Computed values

formula, space group, case, measured, theory, remark, result
HfTiN, Cmmm, -1.5% (001) biaxial strain, -, PBEsol, -, longest distance from Hf to its first shell of neighbours 2.200 Å; strain normal to the (001) plane 0.808 %
Sn3S5Se, P3m1, "-2.25% biaxial strain in the (0001) plane, other dimensions held", -, PBE0@PBE, -, calculated band gap 1.96 eV
TiWO5, Pmn2_1, +2.4% (001) biaxial strain, -, PET-OMAD-S (machine-learned potential), -, volume 13.5 Å³ per atom
InGa2AlP4, Pm, -, -, HSE06@PBE, -, calculated band gap 1.86 eV
SbAlP2, R3m, -, -, PBEsol, -, density of states within about 0.2 eV of the Fermi level 0.149 states/eV per atom; mean Fermi velocity 4.253 10⁵ m/s
WVN2, P-3m1, -, -, LDA, -, density of states within about 0.2 eV of the Fermi level 0.480 states/eV per atom; mean Fermi velocity 5.024 10⁵ m/s
NaAg2Br2I, P3m1, +1% (11-20) biaxial strain, -, SevenNet-0 (machine-learned potential), -, volume 28.6 Å³ per atom
wurtzite BeS, P63mc, -, -, AM05, -, hole mass (harmonic mean over directions) 0.579 m_e
ordered Mg0.5Hg0.5O, P3m1, -, -, PBEsol, without LO-TO splitting, highest zone-center phonon 566 cm⁻¹
YSc2Al2N5, I4mm, -, -, LDA, -, formation energy -1.75 eV per atom
wurtzite BeTe, P63mc, -3.6% biaxial strain in the (0001) plane, "unstrained BeTe (zincblende, F-43m): density = 5.09 g/cm³ (calculated (X-ray) density)", PBE, -, lattice constant a 3.850 Å; lattice constant c 6.670 Å; density 5.300 g/cm³; mean distance to the nearest neighbour 2.392 Å; shortest distance from Te to its first shell of neighbours 2.392 Å; longest distance from Te to its first shell of neighbours 2.451 Å
hexagonal Na3Sb, -, -0.75% (0001) biaxial strain, "Na3Sb (hexagonal, P63/mmc): band gap = 1.1 eV (n-type photocathode)", HSE06, -, calculated smallest direct gap 1.077 eV